{"formula": "aqueous Ga(OH)2(H2O)-NHGa(OH)2(H2O) + HF + H3O⁺ reaction (Ga–N cleavage, GaN cluster model)", "case": "via initial addition of the incoming ligand to the metal, 1 M etchant as a preformed complex, 3 added explicit waters", "xc": "ωB97M-V/SMD//B3LYP-D4", "remark": "this method missed its lab check; rough, as its top isn't a saddle; the metal has fewer neighbors than in many solids, so may react far more easily than its film; the metal may hold too few waters; ωB97M-V's barriers on metals are below measured ones; forms with a further bridge, which can be much lower, were left out", "electronic part (gas phase) of the Gibbs activation barrier at 25 °C [kJ/mol]": 82.5, "implicit solvation term in ΔG‡ (25 °C) [kJ/mol]": 6.9, "zero-point vibrational energy (ZPVE) contribution to the Gibbs energy of activation at 25 °C [kJ/mol]": -14.0, "thermal enthalpy contribution to ΔG‡ at 25 °C [kJ/mol]": 3.2, "entropic contribution (−TΔS‡) to the Gibbs free energy of activation at 25 °C [kJ/mol]": -10.5}
{"formula": "single Pt adatom at an A step (with a square microfacet) of Zr(0001)", "xc": "r²SCAN+rVV10", "remark": "this method missed its lab check on metal adatoms; the slab's magnetism may be an artefact", "E_ads(step foot) relative to the gas-phase atom (negative = exothermic) [eV]": -8.280}